{"formula": "Ir(C2H4)Cp adsorbed on Ir(111)", "xc": "rev-vdW-DF2", "shortest Ir(adsorbate)–Ir(surface) bond length [Å]": 2.42, "d_min(C–Ir), adsorbate C to surface Ir [Å]": 2.11, "length of the longest Ir-C bond within the adsorbed species [Å]": 2.15, "longest C-C bond length in the adsorbate [Å]": 1.52}